Calculated properties

Within HSE, a silicon-site vacancy neighboring boron replacing carbon in 4H-SiC (at the h site of C and the k site of Si, spin moment 1 μB in charge state -2 and 0 μB in charge state -3) (remark: the same atoms are lower as another defect; such energies were too low in their lab check) is found to have a vertical emission energy if radiative (electron capture at charge -2) of 0.16 eV, a vertical photoionization energy (electron release from charge -3) of 0.81 eV, a vertical emission energy if radiative (hole capture at charge -3) of 2.33 eV and a vertical photoionization energy (hole release from charge -2) of 2.98 eV.